Computed values

When the CoNi2Si6 (100) surface [No. 139] (thickness t = 5.7 Å) is calculated with PBE, the work function is 4.97 eV. We ran LDA on the ordered Mg0.5Zn0.5O (010) surface [No. 65] (thickness t = 11.6 Å) and found that its work function is 5.25 eV. We ran PBEsol on a Ga atom occupying a Si lattice site (Ga_Si) in a sheet of Si2CO2 (1 of 8 replaced) (remark: doubtful) and found that its work function is 6.93 eV. When the Cu3Sn (0001) surface [No. 194] (thickness t = 8.6 Å) is calculated with PBE, the work function is 4.41 eV. When the PtPdGeSi (100) surface [No. 31] (thickness t = 7.2 Å) is calculated with r²SCAN, the work function is 4.74 eV. When the (11-20) surface of PdTe2 [P-3m1] (8.1 Å film) is calculated with PBE, the work function is 4.16 eV. We ran LDA+SOC on a 2D sheet of TaSnS3Se [No. 6] (1L) (remark: doubtful) and found that its work function is 5.62 eV. When the (110) surface of Fe2CoPd [P4/mmm] (7.8 Å film) is calculated with PBE, the work function is 4.62 eV. We ran PBE on the TaV (100) surface [No. 65] (thickness t = 9.7 Å) and found that its work function is 3.73 eV. We ran PBE on the (11-20) surface of PrHg2 [P6/mmm] (5.1 Å film) (remark: not the ground state) and found that its work function is 3.64 eV. When a 2D sheet of HfVS4 [No. 12] (1L) is calculated with r²SCAN, the work function is 6.13 eV. We ran PBEsol on the (100) surface of Re3Ir [I4/mmm] (7.7 Å film) and found that its work function is 4.99 eV.